transition-state theory on r²SCAN+rVV10 predicts that the reaction Ca-O + H2 → Ca-H + H-O of one molecule with one Ca-O bond in CaMgSi$_{2}$O$_{6}$ with an amorphous structure (at one 2.24 Å bond picked for a low transition state, with the attacked Ca bonded to 5 O, and the leaving O to 1 Si, 1 Mg and 1 Ca at angles of 99° and 107° to the bond) (remark: not checked against measurements; a learned potential made the glass; other bonds change too; the attacked bond doesn't fully break; no tunnelling or back reaction) has a log10 of the prefactor in s⁻¹ (including the zero-point term, 25 °C) of 12.7, a log10 of the prefactor in s⁻¹ (including the zero-point term, 400 °C) of 12.5 and a log10 of the prefactor in s⁻¹ (including the zero-point term, 900 °C) of 12.3.
transition-state theory on r²SCAN+rVV10 gives the reaction Hf-O + H2 → Hf-H + H-O of one molecule with one Hf-O bond in Hf$_{2}$Si$_{2}$O$_{5}$N$_{2}$ with an amorphous structure (single representative site, Hf-O length 2.17 Å, attacked Hf coordination 6 O + 1 N, leaving O coordination 1 Si + 2 Hf, angles at O of 98 and 121 deg to the bond) (remark: not checked against measurements; a learned potential made the glass; other bonds change too; includes the molecule's move from another atom, where it may react more easily; the attacked bond doesn't fully break; no tunnelling or back reaction) a log10 of the prefactor in s⁻¹ (including the zero-point term, 25 °C) of 13.4, a log10 of the prefactor in s⁻¹ (including the zero-point term, 400 °C) of 13.0 and a log10 of the prefactor in s⁻¹ (including the zero-point term, 900 °C) of 12.8.